First-principles data

r²SCAN+rVV10 gives BaP [Pbca] (at 600 K) a lattice thermal conductivity (a) of 1.5 W/(m K), a lattice thermal conductivity (b) of 1.3 W/(m K) and a lattice thermal conductivity (c) of 0.79 W/(m K).
r2SCAN gives Li2Si2O5 [Ccc2, orthorhombic] (calculated at 600 K) a lattice thermal conductivity (a) of 4.2 W/(m K), a lattice thermal conductivity (b) of 3.4 W/(m K) and a lattice thermal conductivity (c) of 5.2 W/(m K).
r2SCAN gives Y4TiSi2O9F6 [Cmcm] (at 300 K) a lattice thermal conductivity (a) of 4.4 W/(m K), a lattice thermal conductivity (b) of 3.9 W/(m K) and a lattice thermal conductivity (c) of 5.0 W/(m K).
r²SCAN+rVV10 predicts that LaAgSnSe3 [P21/m] (at 300 K) has a lattice thermal conductivity of 0.81 W/(m K), an isotopically pure lattice thermal conductivity of 0.81 W/(m K), a lattice thermal conductivity in 100 nm grains of 0.69 W/(m K), a lattice thermal diffusivity of 0.54 mm²/s, an isochoric heat capacity of 1.51 MJ/(m³ K) and a heat capacity weighted anharmonic linewidth percent of frequency of 6.7.
r2SCAN predicts that triclinic CuWO4 (calculated at 600 K) has a lattice thermal conductivity of 3.5 W/(m K), an isotopically pure lattice thermal conductivity of 3.5 W/(m K), a lattice thermal conductivity in 100 nm grains of 2.9 W/(m K), a lattice thermal diffusivity of 1.0 mm²/s, an isochoric heat capacity of 3.40 MJ/(m³ K) and a heat capacity weighted anharmonic linewidth percent of frequency of 3.9.
r2SCAN gives Sr3ErRhO6 [R-3c, rhombohedral] (calculated at 300 K) a lattice thermal conductivity of 5.5 W/(m K), an isotopically pure lattice thermal conductivity of 5.5 W/(m K), a lattice thermal conductivity in 100 nm grains of 3.9 W/(m K), a lattice thermal diffusivity of 2.3 mm²/s, an isochoric heat capacity of 2.44 MJ/(m³ K) and a heat capacity weighted anharmonic linewidth percent of frequency of 1.7.
r²SCAN+U predicts that Mg2Ta2VO8 [C2/c, monoclinic] (calculated at 300 K) has a lattice thermal conductivity of 5.7 W/(m K), an isotopically pure lattice thermal conductivity of 5.7 W/(m K), a lattice thermal conductivity in 100 nm grains of 3.7 W/(m K), a lattice thermal diffusivity of 2.1 mm²/s, an isochoric heat capacity of 2.75 MJ/(m³ K) and a heat capacity weighted anharmonic linewidth percent of frequency of 1.5.
r2SCAN gives CuAu-type NiPt (calculated at 600 K) (remark: metallic, and in good metals electrons carry most of the heat; by PBEsol, their part is 170 W/(m K) at 300 K; the lattice part leaves out scattering by electrons, so may be too high) a lattice thermal conductivity of 3.1 W/(m K), an isotopically pure lattice thermal conductivity of 3.1 W/(m K), a lattice thermal conductivity in 100 nm grains of 2.6 W/(m K), a lattice thermal diffusivity of 0.99 mm²/s, an isochoric heat capacity of 3.12 MJ/(m³ K) and a heat capacity weighted anharmonic linewidth percent of frequency of 4.5.
r2SCAN gives NdAlGe2O7 [P2_1/c, monoclinic] (calculated at 600 K) a lattice thermal conductivity of 3.3 W/(m K), an isotopically pure lattice thermal conductivity of 3.3 W/(m K), a lattice thermal conductivity in 100 nm grains of 2.6 W/(m K), a lattice thermal diffusivity of 1.1 mm²/s, an isochoric heat capacity of 3.07 MJ/(m³ K) and a heat capacity weighted anharmonic linewidth percent of frequency of 3.2.
r²SCAN+U gives Ti2V4O9 [P-3c1, trigonal] (calculated at 600 K) a lattice thermal conductivity of 6.9 W/(m K), an isotopically pure lattice thermal conductivity of 7.0 W/(m K), a lattice thermal conductivity in 100 nm grains of 5.1 W/(m K), a lattice thermal diffusivity of 1.9 mm²/s, an isochoric heat capacity of 3.72 MJ/(m³ K) and a heat capacity weighted anharmonic linewidth percent of frequency of 2.4.
r2SCAN predicts that Ba2Y(BO3)2Cl [P2_1/m, monoclinic] (calculated at 300 K) has a lattice thermal conductivity of 1.3 W/(m K), an isotopically pure lattice thermal conductivity of 1.3 W/(m K), a lattice thermal conductivity in 100 nm grains of 1.1 W/(m K), a lattice thermal diffusivity of 0.71 mm²/s, an isochoric heat capacity of 1.86 MJ/(m³ K) and a heat capacity weighted anharmonic linewidth percent of frequency of 3.9.
r2SCAN gives Li2CdGeS4 [Pmn21] (at 300 K) a lattice thermal conductivity (a) of 6.3 W/(m K), a lattice thermal conductivity (b) of 3.5 W/(m K) and a lattice thermal conductivity (c) of 5.1 W/(m K).
r²SCAN+rVV10 gives CrTi2S6 [C2/m, monoclinic] (calculated at 600 K) (remark: metallic, and in good metals electrons carry most of the heat; the lattice part leaves out scattering by electrons, so may be too high) a lattice thermal conductivity of 4.7 W/(m K), an isotopically pure lattice thermal conductivity of 4.7 W/(m K), a lattice thermal conductivity in 100 nm grains of 3.5 W/(m K), a lattice thermal diffusivity of 2.2 mm²/s, an isochoric heat capacity of 2.10 MJ/(m³ K) and a heat capacity weighted anharmonic linewidth percent of frequency of 3.9.
r2SCAN gives K3ZrIr2O9 [P6_3/mmc, hexagonal] (calculated at 600 K) a lattice thermal conductivity (a) of 1.9 W/(m K), a lattice thermal conductivity (b) of 1.9 W/(m K) and a lattice thermal conductivity (c) of 2.3 W/(m K).
r²SCAN+rVV10 gives BiInS3 [Pnma, orthorhombic] (calculated at 300 K) a lattice thermal conductivity of 1.6 W/(m K), an isotopically pure lattice thermal conductivity of 1.6 W/(m K), a lattice thermal conductivity in 100 nm grains of 1.2 W/(m K), a lattice thermal diffusivity of 0.97 mm²/s, an isochoric heat capacity of 1.61 MJ/(m³ K) and a heat capacity weighted anharmonic linewidth percent of frequency of 3.7.
r²SCAN+U gives NiV(PO4)2 [P21/m] (at 300 K) a lattice thermal conductivity of 10 W/(m K), an isotopically pure lattice thermal conductivity of 10 W/(m K), a lattice thermal conductivity in 100 nm grains of 6.0 W/(m K), a lattice thermal diffusivity of 4.2 mm²/s, an isochoric heat capacity of 2.41 MJ/(m³ K) and a heat capacity weighted anharmonic linewidth percent of frequency of 1.3.